Computed values

diamond cubic Si (Fd-3m), Au on Si's site next to N on Si's site, charge 0, C3v symmetry, atom: the defect's N, with 3 Si as neighbours by r2SCAN meta-GGA (remark: the ground state's spin is unsure; another spin is lower in r2SCAN) → largest principal self-force constant with all other atoms frozen 17.7 eV/Å², middle eigenvalue of the on-site force-constant matrix with all other atoms held fixed 17.6 eV/Å², on-site force constant along the softest direction (all other atoms fixed) 5.49 eV/Å²
4H-SiC (P63mc), Si on C's site next to interstitial O, 4H polytype, charge +2, C1 symmetry, atom: the defect's O, with 3 Si as neighbours by r2SCAN meta-GGA → largest principal self-force constant with all other atoms frozen 32.8 eV/Å², middle eigenvalue of the on-site force-constant matrix with all other atoms held fixed 21.7 eV/Å², on-site force constant along the softest direction (all other atoms fixed) 6.28 eV/Å²
α-aluminum(III) oxide, complex formed by a C-on-O substitution and a C-on-O substitution, charge -1, C1 symmetry, atom: the other of the defect's two C, with 1 C and 4 Al as neighbours by r2SCAN meta-GGA → largest principal self-force constant with all other atoms frozen 36.3 eV/Å², middle eigenvalue of the on-site force-constant matrix with all other atoms held fixed 25.0 eV/Å², on-site force constant along the softest direction (all other atoms fixed) 15.7 eV/Å²
cubic yttrium sesquioxide, complex formed by an Al-on-Y substitution and a H interstitial defect, charge +1, C1 symmetry, atom: the defect's H, with 1 O and 2 Y as neighbours by r2SCAN meta-GGA (remark: the structure may be metastable in r2SCAN) → largest principal self-force constant with all other atoms frozen 37.6 eV/Å², middle eigenvalue of the on-site force-constant matrix with all other atoms held fixed 3.66 eV/Å², on-site force constant along the softest direction (all other atoms fixed) 2.30 eV/Å², decrease in harmonic zero-point energy on replacing hydrogen with deuterium 88 meV
monoclinic hafnium(IV) oxide (P21/c, No. 14), complex formed by a Si-on-Hf substitution and a Cu interstitial defect, charge -1, C1 symmetry, atom: the defect's Si, with 3 O and 1 Cu as neighbours by r2SCAN meta-GGA → largest principal self-force constant with all other atoms frozen 36.5 eV/Å², middle eigenvalue of the on-site force-constant matrix with all other atoms held fixed 27.5 eV/Å², on-site force constant along the softest direction (all other atoms fixed) 22.3 eV/Å²
ordered Hf0.5Zr0.5O2 (Pc, No. 7), complex formed by an O vacancy and a H interstitial defect, polar orthorhombic phase, Hf and Zr in alternate (001) planes, charge -1, at a 4-fold site of O, C1 symmetry, atom: the defect's H, with 1 Hf, 2 Zr and 3 O as neighbours by r2SCAN meta-GGA → largest principal self-force constant with all other atoms frozen 9.36 eV/Å², middle eigenvalue of the on-site force-constant matrix with all other atoms held fixed 4.58 eV/Å², on-site force constant along the softest direction (all other atoms fixed) 1.16 eV/Å², decrease in harmonic zero-point energy on replacing hydrogen with deuterium 58 meV
monoclinic zirconium(IV) oxide (P21/c, No. 14), complex formed by a Nb-on-Zr substitution and a Si-on-Zr substitution, charge -1, C1 symmetry, atom: the defect's Si, with 4 O as neighbours by r2SCAN meta-GGA → largest principal self-force constant with all other atoms frozen 40.8 eV/Å², middle eigenvalue of the on-site force-constant matrix with all other atoms held fixed 37.5 eV/Å², on-site force constant along the softest direction (all other atoms fixed) 27.1 eV/Å²
wurtzite GaN (P63mc), Ge on Ga's site next to interstitial N, charge 0, Cs symmetry, atom: the defect's N, with 1 N and 2 Ga as neighbours by r2SCAN meta-GGA → largest principal self-force constant with all other atoms frozen 34.3 eV/Å², middle eigenvalue of the on-site force-constant matrix with all other atoms held fixed 34.0 eV/Å², on-site force constant along the softest direction (all other atoms fixed) 6.22 eV/Å²
bixbyite In2O3 (Ia-3), N on O's site next to a vacancy of O, charge +1, C1 symmetry, atom: the defect's N, with 4 In as neighbours by r2SCAN meta-GGA → largest principal self-force constant with all other atoms frozen 21.3 eV/Å², middle eigenvalue of the on-site force-constant matrix with all other atoms held fixed 15.1 eV/Å², on-site force constant along the softest direction (all other atoms fixed) 10.2 eV/Å²
β-trisilicon tetranitride, complex formed by a C-on-Si substitution and a P-on-Si substitution, charge 0, C1 symmetry, atom: the defect's P, with 4 N as neighbours by r2SCAN meta-GGA → largest principal self-force constant with all other atoms frozen 67.4 eV/Å², middle eigenvalue of the on-site force-constant matrix with all other atoms held fixed 38.8 eV/Å², on-site force constant along the softest direction (all other atoms fixed) 36.4 eV/Å²
zircon-type hafnium(IV) silicate, complex formed by a N-on-O substitution and a H interstitial defect, charge 0, C1 symmetry, atom: the defect's H, with 1 N and 1 Hf as neighbours by r2SCAN meta-GGA → largest principal self-force constant with all other atoms frozen 39.5 eV/Å², middle eigenvalue of the on-site force-constant matrix with all other atoms held fixed 4.58 eV/Å², on-site force constant along the softest direction (all other atoms fixed) 2.10 eV/Å², decrease in harmonic zero-point energy on replacing hydrogen with deuterium 91 meV
β-Ga2O3 (C2/m), C on O's site, charge -1, at a 3-fold site of O, Cs symmetry, atom: the defect's C, with 3 Ga as neighbours by r2SCAN meta-GGA → largest principal self-force constant with all other atoms frozen 32.8 eV/Å², middle eigenvalue of the on-site force-constant matrix with all other atoms held fixed 29.4 eV/Å², on-site force constant along the softest direction (all other atoms fixed) 5.28 eV/Å²